Simulation summary

| Crystal | Case | Theory | Remark | Transition-state level on the energy profile, with the gas-phase reactant as zero [eV] |
|---|---|---|---|---|
| HCOOH* → HCOO* + H* on Ru(10-15) at a DMPD precoverage of 1.2 nm⁻² | 1.69 nm² cell, dmpd: 2,4-dimethylpentadienyl | r2SCAN+rVV10//rev-vdW-DF2 | the same calculation in rev-vdW-DF2 missed its lab check on clean surfaces' barriers; any barrier to entering the layer is left out | -1.04 |
| the reaction Ir(Me-amd)(CO)2* → Ir(Me-amd)(CO)* + CO* on Ir(111) precovered with 7.4 Si per nm² | 1.61 nm² cell, Me-amd: N,N'-dimethylacetamidinate | rev-vdW-DF2 | this method missed its lab check on clean surfaces' barriers; the barrier may be far too high, as the path may not begin at the reactant's lowest pose | -1.21 |